- β-Si₃N₄ (0001) surface without adsorbates, N atom (in C8H21N2Si; bonded to 2 C and Si) of reacted SiH2(NEt2)2 (split into C8H21N2Si (on N and Si) and H (on Si)), surface concentration Γ = 0.67 nm⁻²: r2SCAN ΔSCF on r2SCAN+rVV10 geometries (remark: its lab check passed, but had no case like this; the surface is metastable, as it has a lower form; other products may be lower) N 1s binding energy (referenced to the vacuum level of the adsorbate-free surface, calibrated to one measured line) 404.60 eV, N 1s binding energy shift relative to the substrate peak 1.96 eV, initial-state contribution to the N 1s core-level shift relative to the substrate peak 1.65 eV, screening component of the substrate-referenced nitrogen 1s binding-energy shift 0.31 eV
- clean (-111)-oriented monoclinic ZrO₂ surface, N atom (bonded to 2 C and Si) of intact adsorbed SiH(NMe2)3, surface concentration Γ = 0.75 nm⁻²: HSE06 ΔSCF on r2SCAN+rVV10 geometries (remark: its lab check passed, but had no case like this) N 1s binding energy (referenced to the vacuum level of the adsorbate-free surface, calibrated to one measured line) 403.07 eV
- unpassivated silicon (100) in the p(2×2) tilted-dimer structure, N atom (bonded to H, C and Si, and to Si of the surface) of intact adsorbed SiH2(NHtBu)2, surface concentration Γ = 0.42 nm⁻²: HSE06 ΔSCF on r2SCAN+rVV10 geometries (remark: its lab check passed, but had no case like this; at best metastable, as a reacted form is lower) N 1s binding energy (referenced to the vacuum level of the adsorbate-free surface, calibrated to one measured line) 404.72 eV
- clean (-111)-oriented monoclinic HfO₂ surface, N atom (in C4H12HfN2; bonded to 2 C and Hf, and to Hf of the surface) of the adsorbed product of the step Hf(NMe2)3* → Hf(NMe2)2* + NMe2* (earlier: Hf(NMe2)4 dissociates at its bond to NMe2), surface concentration Γ = 0.76 nm⁻²: PBEsol ΔSCF on r2SCAN+rVV10 geometries (remark: its lab check passed, but had no case like this; the product may have lower forms) N 1s binding energy (referenced to the vacuum level of the adsorbate-free surface, calibrated to one measured line) 403.41 eV
- α-cristobalite SiO2(101) with 4.9 single silanols per nm², N atom (in Cl3H2NW; bonded to 2 H and W) of the adsorbed product of the step O-WCl4* + NH3 → O-WCl3(NH2)* + HCl (earlier: WCl5 binds at O-H and loses Cl as HCl), coverage 0.61 per nm²: PBEsol ΔSCF on r2SCAN+rVV10 geometries (remark: its lab check passed, but had no case like this; the product may have lower forms) N 1s binding energy (referenced to the vacuum level of the adsorbate-free surface, calibrated to one measured line) 404.35 eV
- hydroxylated wurtzite ZnO(10-10), with 3.0 terminal OH, 3.0 bridging OH and 3.0 H₂O per nm² of surface, N atom (in C6H18N3Sn; bonded to 2 C and Sn; one of 2 alike) of the adsorbed product of the step O-H* + Sn(NMe2)4 → O-Sn(NMe2)3* + HNMe2, surface concentration Γ = 0.75 nm⁻²: r2SCAN ΔSCF on r2SCAN+rVV10 geometries (remark: its lab check passed, but had no case like this; the product may have lower forms) N 1s binding energy (referenced to the vacuum level of the adsorbate-free surface, calibrated to one measured line) 402.26 eV